DFT results

HSE06@PBE run on GaAlN2 [P3m1], (11-20) surface, 4.7 Å film finished: IP = 6.32 eV
r2SCAN run on AlBAs₂ (112̄0) surface [R3m, rhombohedral], 5.5 Å film (remark: doubtful: it includes the strain energy of another functional's geometry) finished: surface energy σ = 0.69 J/m2
HSE06@PBE run on silica (010) surface [Cc, monoclinic], 8.7 Å film finished: theoretical band gap = 3.73 eV; vs measured: bulk SiO2 (amorphous, fused silica): band gap = 8.7 eV
SevenNet-l3i5 (machine-learned potential) run on Ga3AlO6 [R3], neutral Al vacancy, 40-atom cell, from the pure elements finished: energy of formation = 11.84 eV
LDA run on Sc5AlN6 [C2/m], Hf substituting for Sc (site 1 of 3), 1 in 15 (remark: doubtful) finished: energy of substitution = -0.65 eV
HSE06@PBE run on LaSiGeTaO8 [I-4m2], (100) surface, 3.5 Å film finished: IP = 7.88 eV
HSEsol run on ordered AlP₀.₅As₀.₅ (112̄0) surface [R3m, rhombohedral], 6.0 Å film finished: theoretical direct band gap = 0.970 eV
PBEsol run on R-niobium pentoxide (100) surface, 12.9 Å film finished: surface energy σ = 0.73 J/m2